DFT results

PBE0 gives elpasolite K2NaAlF6 a net spin moment of 0.00 Bohr magnetons per atom.
HSE06 gives Pb2ZnF6 [Cm] a calculated bandgap energy of 6.12 eV.
In experiments on CeSF (P4/nmm), the density is 5.67 g/cm³ (tetragonal PbFCl type, X-ray density). PBE gives tetragonal CeSF [P4/nmm] a theoretical density of 5.73 g cm⁻³, an E_hull (compound itself excluded from the hull) of -24 meV per atom and an E_coh of 5.79 eV/atom.
r2SCAN predicts that tetragonal Ba4CoFe3O11 [P4/mmm] has a theoretical density of 6.33 g cm⁻³, an E_coh of 5.25 eV/atom and an electronic density of states at the Fermi level N(EF) of 0.25 per eV per atom.